Simulation summary

At the PET-OMAD-S (machine-learned potential) level, GaAl4As4Sb in C2 shows a mean atomic volume of 24.0 A^3/atom.

At the DFT-PBEsol level, Zn2Cu2Sn3SiP8 in C2, #5 shows a mean atomic volume of 20.6 A^3/atom.

According to DFT-PBEsol, TlInSc2O4 in Cm, #8 has a mean atomic volume of 17.0 A^3/atom.

According to DFT-PBEsol, RbCdIrCl6 in P312 has a mean atomic volume of 29.3 A^3/atom.

At the DFT-PBEsol level, GeSbTe3 in C2/m, #12 shows a mean atomic volume of 28.9 A^3/atom.

According to DFT-PBEsol, LaYMn2Al6 in Fm-3m has a mean atomic volume of 18.8 A^3/atom.

At the r²SCAN+rVV10 level, Ir2Pt2Cu3 in P-1, #2 shows a mean atomic volume of 13.4 A^3/atom.

At the DFT-PBEsol level, KLuO2 in P63/mmc shows a mean atomic volume of 15.0 A^3/atom.

According to SevenNet-l3i5+D3(BJ) (machine-learned potential), In2Se2S3 in C2/m, #12 has a mean atomic volume of 25.1 A^3/atom.

At the DFT-r2SCAN level, Ca8Mg2Rh in C2/m, #12 shows a mean atomic volume of 33.9 A^3/atom.

At the MACE-MPA-0 (machine-learned potential) level, PtPdNi2SiGe3 in Pm, #6 shows a mean atomic volume of 14.7 A^3/atom.

At the DFT-HSE06 level, LaLuO3 in P-6m2 shows a mean atomic volume of 20.0 A^3/atom.